DFT results

DFT (PBEsol) predicts that HfZrTi2O8 (No. 44) has an a-axis length of 6.663 Å, a unit-cell edge length b of 6.679 Å, a unit-cell parameter c of 6.168 Å, a ρ of 5.970 g/cm³, a mean nearest-neighbour (NN) spacing of 1.965 Å and an average bond length from Ti to its 6 closest atoms of 1.975 Å.

DFT (PBE) predicts that ordered PbS0.5Se0.5 (No. 166) has an a-axis length of 4.319 Å, a unit-cell parameter c of 21.16 Å, a ρ of 7.658 g/cm³, a mean nearest-neighbour (NN) spacing of 3.035 Å and a shortest interatomic distance d_min of 3.016 Å.